Calculated properties

1. NbNiRhGa (I-4m2): r²SCAN abs(CQ) for Ga 20.6 MHz, highest-frequency Ga NQR line 10.3 MHz
2. C15H14InNOS (P-1): r2SCAN+rVV10 abs(CQ) for In 776 MHz, highest-frequency In NQR line 128 MHz, electric field gradient (EFG) Vzz at oxygen nuclei 14.0 ×10²¹ V/m², oxygen electric field gradient (EFG) asymmetry parameter 0.25, abs(CQ) for O 8.66 MHz, highest-frequency O NQR line 2.57 MHz